Computed values

YInSnMoS8 (I-4m2), at 4.5 GPa
functional: GGA-PBEsol
computed energy band gap: 0.00 eV

YSc2GaN4 (No. 119), on the lattice of YSc2InN4
functional: GGA-PBE
computed energy band gap: 0.47 eV